Simulation summary

BIBO (bismuth triborate), gap: HSE06; the Bethe-Salpeter equation (on r2SCAN's bands); BSE binding energy of the lowest singlet exciton 1.067 eV; E(first bright exciton) − E(S<sub>1</sub>) 0.000 meV; total oscillator strength of the lowest bright exciton 2.05 per nm³; oscillator strength of the first bright exciton along its strongest polarization direction 6.1 per nm³; exciton singlet–triplet splitting 607.4 meV
LiNpSiO5 (Cc); DFT (r2SCAN); mean atomic volume 13.8 Å^3/atom
scandium oxybromide (ScOBr) (Pmmn, #59); an optimally tuned hybrid (PBE-based, with a spin-orbit correction); min. direct gap minus E<sub>g</sub> (optimally tuned hybrid DFT) 0.02 eV
W<sub>2</sub>Si (I4/mcm, #140); DFT (PBEsol); logarithmic average phonon frequency ω<sub>log</sub> 16.3 meV; London magnetic penetration depth of the defect-free crystal 45 nm; coherence length ξ of the defect-free superconductor 231 nm; relative width of the superconducting gap distribution on the Fermi surface 36 %; λ<sub>ep</sub>⟨(ħω)²⟩ 240 meV²